Ba2TeS4 (P2_1/m) by r2SCAN+rVV10 -> first-neighbor distance r(Te–S) 2.35 Å, first-neighbor distance r(Ba–S) 3.12 Å
V2CoIr (P4/mmm) by DFT (r2SCAN) -> first-neighbor distance r(V–Co) 2.60 Å, first-neighbor distance r(V–Ir) 2.60 Å
MnIr3 (Pmmm) by DFT (r2SCAN) -> shortest Ir–Ir bond length 2.69 Å, first-neighbor distance r(Mn–Ir) 2.69 Å
C9H9N3O2S2 (P-1) by r2SCAN+rVV10 -> first-neighbor distance r(H–N) 1.03 Å, first-neighbor distance r(C–H) 1.08 Å, first-neighbor distance r(C–N) 1.29 Å, shortest C–C bond length 1.39 Å, first-neighbor distance r(O–S) 1.44 Å, first-neighbor distance r(C–S) 1.74 Å
Nb3ZnC2 (P6_3/mmc) by DFT (r2SCAN) -> first-neighbor distance r(Nb–C) 2.15 Å, first-neighbor distance r(Nb–Zn) 2.85 Å
Nb2Ni4Zn3 (P-3m1) by DFT (r2SCAN) -> shortest Ni–Ni bond length 2.41 Å, first-neighbor distance r(Nb–Ni) 2.49 Å, first-neighbor distance r(Ni–Zn) 2.49 Å
MgHf2C (R-3m) by DFT (r2SCAN) -> first-neighbor distance r(Hf–C) 2.26 Å, first-neighbor distance r(Mg–Hf) 3.25 Å
TiNb6Pt (Amm2) by DFT (r2SCAN) -> shortest Nb–Nb bond length 2.76 Å, first-neighbor distance r(Ti–Nb) 2.76 Å, first-neighbor distance r(Ti–Pt) 2.77 Å
Ni(H2PO4)2·2H2O (P21/c) by r2SCAN+U+rVV10 -> first-neighbor distance r(H–O) 0.99 Å, first-neighbor distance r(P–O) 1.51 Å, first-neighbor distance r(Ni–O) 2.06 Å
HfZrAs2 (P-3m1) by DFT (r2SCAN) -> first-neighbor distance r(Hf–As) 2.66 Å, first-neighbor distance r(Zr–As) 2.66 Å
YCu2Ga (P6_3/mmc) by DFT (r2SCAN) -> first-neighbor distance r(Cu–Ga) 2.54 Å, first-neighbor distance r(Y–Cu) 2.83 Å
NdIr3 (R-3m) by DFT (r2SCAN) -> shortest Ir–Ir bond length 2.61 Å, first-neighbor distance r(Nd–Ir) 3.09 Å
La4RhIr2 (C2/m) by DFT (r2SCAN) -> first-neighbor distance r(La–Ir) 2.81 Å, first-neighbor distance r(La–Rh) 2.95 Å
K4Au7Ge2 (R-3m) by DFT (r2SCAN) -> first-neighbor distance r(Au–Ge) 2.44 Å, shortest Au–Au bond length 2.77 Å, first-neighbor distance r(K–Au) 3.45 Å
Nb4V3Mo4 (C2/m) by DFT (r2SCAN) -> shortest Mo–Mo bond length 2.66 Å, first-neighbor distance r(Nb–V) 2.68 Å, first-neighbor distance r(V–Mo) 2.68 Å, first-neighbor distance r(Nb–Mo) 2.69 Å
In2S3 (C2/m) by DFT (r2SCAN) -> first-neighbor distance r(In–S) 2.44 Å
IrCu2Al4 (Cmmm) by DFT (r2SCAN) -> first-neighbor distance r(Cu–Al) 2.52 Å, first-neighbor distance r(Ir–Al) 2.53 Å
K2NaPaO4 (P2/m) by DFT (r2SCAN) -> first-neighbor distance r(Pa–O) 2.05 Å, first-neighbor distance r(Na–O) 2.41 Å, first-neighbor distance r(K–O) 2.65 Å
K5SiP3 (Pnma) by r2SCAN+rVV10 -> first-neighbor distance r(Si–P) 2.18 Å, first-neighbor distance r(K–P) 3.24 Å
LuBr2Cl (C2/m) by r2SCAN+rVV10 -> first-neighbor distance r(Lu–Cl) 2.59 Å, first-neighbor distance r(Lu–Br) 2.74 Å
Sc3HfFe8 (R3m) by DFT (r2SCAN) -> shortest Fe–Fe bond length 2.48 Å, first-neighbor distance r(Hf–Fe) 2.90 Å, first-neighbor distance r(Sc–Fe) 2.90 Å
FrAgThTe3 (Cmcm) by r2SCAN+rVV10 -> first-neighbor distance r(Ag–Te) 2.80 Å, first-neighbor distance r(Th–Te) 3.13 Å, first-neighbor distance r(Fr–Te) 3.86 Å
MgAu2Zn6 (C2/m) by DFT (r2SCAN) -> shortest Zn–Zn bond length 2.56 Å, first-neighbor distance r(Au–Zn) 2.62 Å, first-neighbor distance r(Mg–Zn) 2.85 Å
PdPt9Al2 (P4/mmm) by DFT (r2SCAN) -> first-neighbor distance r(Pt–Al) 2.69 Å, shortest Pt–Pt bond length 2.73 Å, first-neighbor distance r(Pd–Pt) 2.77 Å